Al₄SeS₃Cl₄ [P3m1]
functional: rev-vdW-DF2
E_f: -1.38 eV per atom

Mg2VI6 [P-31m], sheet, 1 layer
functional: DFT (r2SCAN)
remark: doubtful: it includes the strain energy of another functional's geometry
E_f: -1.25 eV per atom

intermetallic Sc₄ZrTaCo₆ [I4/mmm]
functional: optPBE-vdW
E_f: -0.37 eV per atom

hafnium zirconium titanium telluride (HfZrTi₂Te₆) [Pm]
functional: DFT (PBEsol)
E_f: -0.81 eV per atom

Al₃As₂Sb [P6₃mc]
functional: hybrid DFT (HSE06)
E_f: -0.47 eV per atom

TeSe₅ [C2]
functional: DFT (LDA)
remark: doubtful: it includes the strain energy of another functional's geometry
E_f: 0.01 eV per atom

manganese carbide (Mn₂₃C₆) [Fm3̄m]
functional: GAM
remark: doubtful: it includes the strain energy of another functional's geometry
E_f: 0.31 eV per atom

hafnium zirconium iridium nitride (Hf₂ZrIrN) [Cmcm]
functional: hybrid DFT (HSE06)
remark: doubtful: it includes the strain energy of another functional's geometry
E_f: -1.29 eV per atom